DFT results

r2SCAN gives CsTi27Mo6C30O6 [P-31m] a ρ of 5.26 g/cm3, an energy above the lowest-energy combination of other phases of 21 meV/atom, a cohesive energy E_c of 6.97 eV/atom and a total DOS at the Fermi energy of 0.14 per eV per atom. r²SCAN+rVV10 predicts that paraelectric SbSI [Pnma] has a ρ of 5.17 g/cm3, an energy above the lowest-energy combination of other phases of -39 meV/atom and a cohesive energy E_c of 2.82 eV/atom. In experiments on it, the density is 5.33 g/cm³ (308 K, X-ray). r2SCAN gives orthorhombic Cu-Ni-Sn compound Cu2NiSn [Pmmn] a ρ of 9.43 g/cm3, an energy above the lowest-energy combination of other phases of 88 meV/atom, a cohesive energy E_c of 3.95 eV/atom and a total DOS at the Fermi energy of 0.39 per eV per atom. r²SCAN+U gives monoclinic Ba7LaCu4(CO4)(AsO4)7 [Pm] a ρ of 4.60 g/cm3 and an energy above the lowest-energy combination of other phases of 58 meV/atom. r²SCAN+rVV10 gives CsAuGa2S4 [P2/m] a ρ of 4.19 g/cm3, an energy above the lowest-energy combination of other phases of 69 meV/atom and a cohesive energy E_c of 3.72 eV/atom. r²SCAN+rVV10 gives trigonal molybdenum diselenide [P31m] a ρ of 6.66 g/cm3, an energy above the lowest-energy combination of other phases of 151 meV/atom and a cohesive energy E_c of 4.39 eV/atom. When MoSe2 (P63/mmc) is measured, the density is 6.9 g/cm³ and the cohesive energy is 4.55 eV per atom (heats of formation). r²SCAN+rVV10 gives tetragonal sodium beryllium iodide (Na2BeI4) [I-42m] a ρ of 3.17 g/cm3, an energy above the lowest-energy combination of other phases of 87 meV/atom and a cohesive energy E_c of 2.74 eV/atom. HSE06 predicts that Li2NdAlO4 [I-42m] has a ρ of 4.80 g/cm3 and an energy above the lowest-energy combination of other phases of 27 meV/atom. r²SCAN+U gives tetragonal Ti3GeO8 [P-4m2] a ρ of 4.23 g/cm3 and an energy above the lowest-energy combination of other phases of 32 meV/atom. r2SCAN gives monoclinic W-Ni-Pt compound W3Ni4Pt2 [P2_1/m] a ρ of 16.43 g/cm3, an energy above the lowest-energy combination of other phases of 15 meV/atom, a cohesive energy E_c of 6.15 eV/atom and a total DOS at the Fermi energy of 0.41 per eV per atom. r2SCAN gives hexagonal hafnium gallium carbide (Hf3GaC2) [P6_3/mmc] a ρ of 11.61 g/cm3, an energy above the lowest-energy combination of other phases of -8 meV/atom, a cohesive energy E_c of 7.15 eV/atom and a total DOS at the Fermi energy of 0.20 per eV per atom. r²SCAN+rVV10 predicts that orthorhombic ordered GaSb0.75As0.25 [Pmn2_1] has a ρ of 5.56 g/cm3, an energy above the lowest-energy combination of other phases of 23 meV/atom and a cohesive energy E_c of 3.18 eV/atom. r²SCAN+rVV10 predicts that rhombohedral tungsten molybdenum sulfide (W13Mo3S31) [R3m] has a ρ of 7.07 g/cm3, an energy above the lowest-energy combination of other phases of 38 meV/atom and a cohesive energy E_c of 5.62 eV/atom. r2SCAN predicts that MoCoGe [F-43m] has a ρ of 8.60 g/cm3, an energy above the lowest-energy combination of other phases of 124 meV/atom, a cohesive energy E_c of 4.72 eV/atom and a total DOS at the Fermi energy of 1.06 per eV per atom. r²SCAN+U+rVV10 gives tetragonal calcium magnesium vanadium oxide (Ca5Mg4V6O24) [I4_122] a ρ of 3.47 g/cm3 and an energy above the lowest-energy combination of other phases of -36 meV/atom. r2SCAN gives monoclinic barium tantalum sulfide (BaTa12S8) [C2] a ρ of 9.89 g/cm3, an energy above the lowest-energy combination of other phases of 6 meV/atom, a cohesive energy E_c of 6.73 eV/atom and a total DOS at the Fermi energy of 0.41 per eV per atom. r2SCAN gives monoclinic ordered Cu3PSe2.5S1.5 [Pm] a ρ of 5.07 g/cm3, an energy above the lowest-energy combination of other phases of 0 meV/atom and a cohesive energy E_c of 3.50 eV/atom. r2SCAN predicts that cubic Sc-Co-Zn compound ScCo2Zn [Fm-3m] has a ρ of 7.05 g/cm3, a cohesive energy E_c of 3.82 eV/atom and a total DOS at the Fermi energy of 0.608 per eV per atom. r²SCAN+rVV10 gives t-tellurium a ρ of 6.19 g/cm3, an energy above the lowest-energy combination of other phases of -2 meV/atom and a cohesive energy E_c of 2.51 eV/atom. In the lab, Te (P3121) shows a density of 6.24 g/cm³ (hexagonal-rhombohedral, 293 K) and a cohesive energy of 2 eV per atom (0 K). r2SCAN gives tetragonal manganese rhodium zinc antimonide (MnRh2ZnSb) [P4/nmm] a ρ of 9.06 g/cm3, a cohesive energy E_c of 4.09 eV/atom and a total DOS at the Fermi energy of 0.371 per eV per atom. r2SCAN gives orthorhombic barium lanthanum copper selenide (BaLaCuSe3) [Pnma] a ρ of 5.98 g/cm3 and a cohesive energy E_c of 4.78 eV/atom. r2SCAN predicts that orthorhombic strontium nickel oxide (SrNiO2) [Pnma] (without spin polarization) has a ρ of 5.02 g/cm3 and a cohesive energy E_c of 5.12 eV/atom. r2SCAN gives tetragonal scandium niobate [I-4m2] a ρ of 4.25 g/cm3, an energy above the lowest-energy combination of other phases of 42 meV/atom and a cohesive energy E_c of 6.94 eV/atom. LDA predicts that monoclinic lutetium scandium tungsten nitride (Lu2Sc4WN8) [C2/m] has a ρ of 7.71 g/cm3 and an energy above the lowest-energy combination of other phases of 77 meV/atom.